Calculated properties

r²SCAN predicts that Mn in place of Cu at the θ-CuAl$_2$(001) (Al-terminated)/TiN(001) coincidence interface (one solute atom per 0.72 nm², matched at 1:4 surface cells, rotated by 0°, TiN strained by 0.3% and 0.3%) (remark: not checked against measurements; an idealized interface, with no sites tried inside the TiN) has a free-surface segregation energy from a substitutional site in bulk CuAl2 (negative if bound) (solute on the CuAl2 fracture surface) of 0.19 eV.